Computed values

When Li2AuCoO4 (Pm) is calculated with PBEsol, the net magnetization is 0.00 μ_B/atom.

When Zr4BN3 (Pm-3m) is calculated with optB88-vdW (remark: doubtful: it includes the strain energy of another functional's geometry), the ΔHf is -1.87 eV atom⁻¹.

When PbZn3SeTe3 (Pmm2) (in the PbCd3SeTe3 lattice) is calculated with HSE06, the calculated minimum direct band gap is 2.024 eV.

We ran MACE-MPA-0 (machine-learned potential) on LaCuSe2 (Pmma) and found that its ΔHf is -1.23 eV atom⁻¹.

When SrHg3Ga (I4mm) is calculated with r²SCAN (remark: without LO-TO splitting), the maximum zone-center phonon frequency (no LO-TO splitting) is 172 cm-1.

We ran r²SCAN on KInSTe (Cc) and found that its lowest optical phonon frequency at Γ (imaginary shown as negative) is 39.86 cm-1.

When GaVO4 (P2/c) (in the GaTaO4 lattice) is calculated with PBEsol+U, the calculated minimum direct band gap is 1.620 eV.

We ran vdW-DF-C09 on CH4 (I-43m) and found that its lowest optical phonon frequency at Γ (imaginary shown as negative) is 240.7 cm-1.

When La2PtCuZn4 (Amm2) is calculated with vdW-DF2, the average volume per atom is 22.1 Å^3/atom.

We ran N12 on As2SSe2 (R-3m) (remark: doubtful: it includes the strain energy of another functional's geometry) and found that its ΔHf is -0.07 eV atom⁻¹.

When Ga3AlAsP3 (Pmm2) is calculated with BLYP, the calculated bandgap is 1.49 eV.

When LiLa2NbO6 (P2_1/c) (sheared by +3% between the [001] and [010] axes) is calculated with PBEsol, the strain energy Es is 2.332 meV/atom and the σ_shear is 1.966 GPa.